Formula & Symmetry & Method & Real permittivity ε′ at 633 nm & Optical dielectric constant (imaginary part, 633 nm) \\
\hline
Ti$_{2}$NbSi$_{6}$ & C222 & r²SCAN & 11 & 17 \\
NbW$_{2}$Mo$_{8}$ & C2/m & r²SCAN & -0.48 & 31 \\